Computed values

We ran rev-vdW-DF2 on PbGeAs2 (R3m) (remark: without LO-TO splitting) and found that its maximum zone-center phonon frequency (no LO-TO splitting) is 277 1/cm.